First-principles data

| Compound | Case | Theory | Remark | Relative electronic energy of the doublet state (quartet = 0) [eV] |
|---|---|---|---|---|
| gaseous MnCp(CO)(NCMe)⁻ | quartet, rearranged, anion of: (acetonitrile)(carbonyl)(cyclopentadienyl)manganese | PBE0-D3(BJ)//ωB97X-D3(BJ) | a ground state's spin is unsure | 0.29 |